Calculated properties

DFT-r2SCAN run on tetragonal Ru5Hf4Y in P4/mmm, (110) face, 4.6 Å film finished: mean nearest-neighbour distance = 2.629 Å, separation of the film's two opposite outermost atomic planes = 2.611 Å, minimum atomic pair distance r_min = 2.557 Å
DFT-HSE06 run on trigonal InAg2ScO4 in P-3m1, (10-10) face, 14.0 Å film finished: mean nearest-neighbour distance = 2.077 Å, separation of the film's two opposite outermost atomic planes = 13.31 Å, minimum atomic pair distance r_min = 2.013 Å
DFT-PBEsol run on orthorhombic AlIn5As3Sb3 in Amm2, (110) face, 8.2 Å film finished: mean nearest-neighbour distance = 2.766 Å, separation of the film's two opposite outermost atomic planes = 6.870 Å, minimum atomic pair distance r_min = 2.701 Å
DFT-PBEsol run on cubic GaRhFeRu in F-43m, (110) face, 8.4 Å film finished: mean nearest-neighbour distance = 2.517 Å, separation of the film's two opposite outermost atomic planes = 6.590 Å, minimum atomic pair distance r_min = 2.462 Å
DFT-HSE06 run on orthorhombic Al2In3Sb5 in Imm2, (100) face, 6.8 Å film finished: mean nearest-neighbour distance = 2.721 Å, separation of the film's two opposite outermost atomic planes = 5.153 Å, minimum atomic pair distance r_min = 2.644 Å
DFT-HSE06 run on orthorhombic AgRbO2 in Cmcm, (100) face, 9.3 Å film finished: mean nearest-neighbour distance = 2.172 Å, separation of the film's two opposite outermost atomic planes = 7.105 Å, minimum atomic pair distance r_min = 1.980 Å
r2SCAN+D3(BJ) run on trigonal manganese(II) fluorosulfate in P-3, two-dimensional crystal, 2 layers finished: mean nearest-neighbour distance = 1.531 Å, vertical distance between the top and bottom atoms = 13.08 Å, average layer-to-layer distance = 6.761 Å
DFT-PBEsol run on tetragonal Ga4P3Sb in I-42m, (100) face, 14.0 Å film finished: mean nearest-neighbour distance = 2.380 Å, separation of the film's two opposite outermost atomic planes = 11.70 Å, minimum atomic pair distance r_min = 2.319 Å
DFT-PBEsol run on tetragonal Th2NSbO in I-4m2, (100) face, 6.0 Å film finished: mean nearest-neighbour distance = 2.401 Å, separation of the film's two opposite outermost atomic planes = 4.053 Å, minimum atomic pair distance r_min = 2.208 Å
DFT-HSE06 run on tetragonal aluminum antimonide in P42/mnm, (001) face, 10.9 Å film finished: mean nearest-neighbour distance = 2.641 Å, separation of the film's two opposite outermost atomic planes = 9.182 Å, minimum atomic pair distance r_min = 2.622 Å
DFT-r2SCAN run on tetragonal AlZn in P4/nmm, (100) face, 7.0 Å film finished: mean nearest-neighbour distance = 2.653 Å, separation of the film's two opposite outermost atomic planes = 5.433 Å, minimum atomic pair distance r_min = 2.620 Å
DFT-r2SCAN run on ScMn4P2 in P42/mnm, (001) surface, 9.1 Å film (remark: doubtful) finished: mean nearest-neighbour distance = 2.269 Å, separation of the film's two opposite outermost atomic planes = 7.489 Å, minimum atomic pair distance r_min = 2.111 Å